* tetragonal V₃In (No. 123), on the lattice of Nb3In: MACE-MPA-0 (machine-learned potential) C44 23.94 GPa, Poisson's ratio (Voigt–Reuss–Hill average) -0.016, longitudinal sound velocity vl (polycrystalline) 2.599 km/s, transverse wave speed cT in a polycrystalline solid 1.853 km/s, Debye temperature from elastic constants 223.4 K
* tetragonal LiLa₂AuO₂Te₂ (No. 115): MACE-MPA-0+D3(BJ) (machine-learned potential) C44 20.27 GPa, Poisson's ratio (Voigt–Reuss–Hill average) 0.332, longitudinal sound velocity vl (polycrystalline) 3.659 km/s, transverse wave speed cT in a polycrystalline solid 1.833 km/s, Debye temperature from elastic constants 222.4 K